Within DFT-r2SCAN, a (101)-oriented surface of tetragonal YPd4AgHg (I-4m2, #119) is found to have a surface energy of 1.16 J/m2.
The (331) surface of FeNiAl2 (Fm-3m) was studied in DFT-r2SCAN, where its surface energy equals 2.16 J/m2.
Within DFT-r2SCAN, a (111)-oriented surface of monoclinic TaAs2 (C2/m, #12) is found to have a surface energy of 1.38 J/m2.
A (112)-oriented surface of tetragonal YZn12 (I4/mmm, #139) was studied in DFT-r2SCAN, where its surface energy equals 1.16 J/m2.